DFT results

With ωB97M-V//ωB97X-D3(BJ), we obtain for the gas-phase dissociation Al(vinyl)Cl⁻ → Al(vinyl) + Cl⁻ (remark: not checked against measurements) a ΔE_diss(0 K) of 1.62 eV.
Calculations on the gas-phase dissociation Ru(MeCp)(NH2)⁻ → Ru(MeCp) + NH2⁻ with ωB97M-V//ωB97X-D3(BJ) (remark: not checked against measurements) yield a ΔE_diss(0 K) of 3.46 eV.
With ωB97M-V//ωB97X-D3(BJ), we obtain for the gas-phase dissociation LaCl2(NMe2)⁺ → LaCl(NMe2)⁺ + Cl (remark: not checked against measurements) a ΔE_diss(0 K) of 2.92 eV.
Calculations on the gas-phase dissociation [(CuI)2]⁻ (rearranged) → CuI⁻ + CuI with ωB97M-V//ωB97X-D3(BJ) (remark: not checked against measurements) yield a ΔE_diss(0 K) of 2.30 eV.
Calculations on the gas-phase dissociation ZnMe(OiPr)⁻ → ZnMe⁻ + OiPr with ωB97M-V//ωB97X-D3(BJ) (remark: not checked against measurements; the ion is at best metastable) yield a ΔE_diss(0 K) of 2.78 eV.
Calculations on the dissociation of rearranged ScHCl2⁺ into ScCl2⁺ and H in the gas phase with ωB97M-V//ωB97X-D3(BJ) (remark: not checked against measurements) yield a ΔE_diss(0 K) of 1.02 eV.
Calculations on removal of one neutral oxygen atom from FSO3H⁺ in vacuum to leave HOSFO⁺ (parent molecule: fluorosulfonic acid) with ωB97M-V//ωB97X-D3(BJ) (remark: not checked against measurements) yield a ΔE_diss(0 K) of 3.42 eV.
Calculations on the gas-phase dissociation Te(iPr)Cl⁺ → TeCl⁺ + iPr with ωB97M-V//ωB97X-D3(BJ) (remark: not checked against measurements) yield a ΔE_diss(0 K) of 2.88 eV.
Calculations on the I + Br⁻ dissociation channel of gas-phase IBr⁻ with ωB97M-V//ωB97X-D3(BJ) (remark: not checked against measurements) yield a ΔE_diss(0 K) of 0.95 eV.
With ωB97M-V//ωB97X-D3(BJ), we obtain for the gas-phase dissociation GeHFCl2⁻ → GeHCl2⁻ + F (remark: not checked against measurements) a ΔE_diss(0 K) of 3.50 eV.
Calculations on the dissociation of gaseous FeCl2⁺ into FeCl and Cl⁺ with ωB97M-V//ωB97X-D3(BJ) (remark: not checked against measurements; a ground state's spin is unsure) yield a ΔE_diss(0 K) of 7.43 eV.
With ωB97M-V//ωB97X-D3(BJ), we obtain for the gas-phase dissociation HfCl2(OMe)2⁺ → HfCl2(OMe)⁺ + OCH3 (remark: not checked against measurements) a ΔE_diss(0 K) of 2.27 eV.
Calculations on the gas-phase reaction BHF⁻ → BH + F⁻ with ωB97M-V//ωB97X-D3(BJ) (remark: not checked against measurements) yield a ΔE_diss(0 K) of 3.33 eV.
With ωB97M-V//ωB97X-D3(BJ), we obtain for the gas-phase dissociation ZrCl3(NMe2)⁺ → ZrCl3⁺ + NMe2 (remark: not checked against measurements; a structure keeps a stray imaginary mode) a ΔE_diss(0 K) of 3.16 eV.
Calculations on the dissociation of gaseous C2H3Cl⁺ into CH2CCl and H⁺ (parent molecule: chloroethylene) with ωB97M-V//ωB97X-D3(BJ) (remark: not checked against measurements) yield a ΔE_diss(0 K) of 8.34 eV.
Calculations on the gas-phase dissociation MoCl3(NEtMe)⁻ → MoCl2(NEtMe)⁻ + Cl with ωB97M-V//ωB97X-D3(BJ) (remark: not checked against measurements) yield a ΔE_diss(0 K) of 4.27 eV.
With ωB97M-V//ωB97X-D3(BJ), we obtain for the dissociation of gaseous CoI2⁺ into CoI and I⁺ (remark: not checked against measurements; includes a large, rough spin-orbit shift; a ground state's spin is unsure) a ΔE_diss(0 K) of 3.38 eV.
With ωB97M-V//ωB97X-D3(BJ), we obtain for the gas-phase dissociation AlH2(OiPr)⁻ → AlH2⁻ + OiPr (remark: not checked against measurements) a ΔE_diss(0 K) of 3.96 eV.
Calculations on the gas-phase dissociation BCl2(OPh)⁻ → BCl2 + OPh⁻ with ωB97M-V//ωB97X-D3(BJ) (remark: not checked against measurements) yield a ΔE_diss(0 K) of 2.82 eV.
Calculations on the gas-phase dissociation SnCl2(NMe2)2⁻ → SnCl2(NMe2)⁻ + NMe2 with ωB97M-V//ωB97X-D3(BJ) (remark: not checked against measurements) yield a ΔE_diss(0 K) of 0.59 eV.
With ωB97M-V//ωB97X-D3(BJ), we obtain for anion dissociation (MoH(CO)⁻ → Mo(CO)⁻ + H, gas phase) (remark: not checked against measurements; a ground state's spin is unsure; spin-contaminated) a ΔE_diss(0 K) of 2.97 eV.
With ωB97M-V//ωB97X-D3(BJ), we obtain for the gas-phase dissociation GaCl2(NC4H8)⁺ → GaCl2 + NC4H8⁺ (rearranged) (ligand: pyrrolidino) (remark: not checked against measurements) a ΔE_diss(0 K) of 0.23 eV.
Calculations on the gas-phase dissociation Co(EtCp)H⁻ → CoH⁻ + EtCp with ωB97M-V//ωB97X-D3(BJ) (remark: not checked against measurements; a ground state's spin is unsure) yield a ΔE_diss(0 K) of 3.69 eV.
Calculations on bond scission of TeI⁺ in vacuum leading to separated Te⁺ and I with ωB97M-V//ωB97X-D3(BJ) (remark: not checked against measurements) yield a ΔE_diss(0 K) of 2.21 eV.